DFT results

## amorphous InGaZnO4, In atom (neighbours O at 2.09, 2.15, 2.18, 2.20, 2.23 and 2.30 Å; nearest metal Ga at 3.01 Å; 2.77 Å from the defect) at interstitial H (charge +1; as a hydroxyl; nearest metals Ga at 2.5 Å, Ga at 2.5 Å, In at 2.8 Å, In at 2.8 Å and Ga at 3.2 Å)
HSE06 on r2SCAN geometries results
remark: such values missed their lab check, which had only other elements; a learned potential made the glass; includes a lasting rearrangement of the glass; the sign means little, as η is near 1
¹¹⁵In nuclear quadrupole coupling constant (C_Q): -118 MHz
asymmetry ηQ of the quadrupole coupling tensor: 0.97

## amorphous In-Zn-O with In:Zn = 2:1, In atom (bonded to 6 O; 2.67 Å from the defect) at two interstitial H from a split H2 (charge 0; as one H on metal and a hydroxyl; the metals nearest to either H are Zn at 1.6 Å, Zn at 1.7 Å, In at 2.6 Å, Zn at 2.6 Å and In at 2.6 Å)
DFT (r2SCAN) results
remark: such values missed their lab check, which had only other elements; a learned potential made the glass
¹¹⁵In nuclear quadrupole coupling constant (C_Q): -272 MHz
asymmetry ηQ of the quadrupole coupling tensor: 0.53

## amorphous In-Ga-O with In:Ga = 1:1, In atom (bonded to 5 O; 3.76 Å from the defect) at an O vacancy holding one H (charge -1; as H on metal; the missing O was bonded to 1 In and 3 Ga; nearest metals In at 1.5 Å, Ga at 1.7 Å, Ga at 2.1 Å, Ga at 2.7 Å and Ga at 3.0 Å)
LAK on r2SCAN geometries results
remark: such values missed their lab check, which had only other elements; a learned potential made the glass; metals trap two of the electrons, and in HSE06 such forms are almost never as stable as charge +1; includes a lasting rearrangement of the glass
¹¹⁵In nuclear quadrupole coupling constant (C_Q): -104 MHz

## amorphous In-Ga-O with In:Ga = 3:1, In atom (bonded to 6 O; 4.00 Å from the defect) at an O vacancy with one H 3.7 Å away (charge -1; as H on metal; the missing O was bonded to 2 In and 1 Ga; the metals nearest to the vacant site are In at 2.0 Å, In at 2.0 Å, In at 3.4 Å, In at 3.4 Å and In at 3.5 Å)
DFT (r2SCAN) results
remark: such values missed their lab check, which had only other elements; a learned potential made the glass; metals trap two of the electrons, and in HSE06 such forms are almost never as stable as charge +1
¹¹⁵In nuclear quadrupole coupling constant (C_Q): 200 MHz
asymmetry ηQ of the quadrupole coupling tensor: 0.57